compound & space group & system & functional & remark & result \\
\hline
bixbyite In2O3 & Ia-3 & Er on In's site, C2-symmetric In site, neutral & DFT-r2SCAN & - & on-site IFC of Er (softest axis) 14.7 eV/Å²; Er self-force constant in the principal direction of intermediate stiffness 17.5 eV/Å²; largest eigenvalue of the on-site force-constant matrix of Er 18.7 eV/Å² \\
3C-SiC & - & Er$_{\mathrm{Si}}$, charge state -1 & DFT-r2SCAN & - & on-site IFC of Er (isotropic) 23.7 eV/Å² \\
wurtzite AlN & P63mc & Er on Al's site, neutral & DFT-PBEsol & - & on-site IFC of Er (softest axis) 20.5 eV/Å²; Er self-force constant in the principal direction of intermediate stiffness 25.6 eV/Å²; largest eigenvalue of the on-site force-constant matrix of Er 25.6 eV/Å² \\
beta-Si$_3$N$_4$ & - & Er$_{\mathrm{Si}}$, charge state -1 & DFT-PBEsol & its small supercell probably lowers the symmetry & on-site IFC of Er (softest axis) 21.0 eV/Å²; Er self-force constant in the principal direction of intermediate stiffness 26.5 eV/Å²; largest eigenvalue of the on-site force-constant matrix of Er 32.6 eV/Å² \\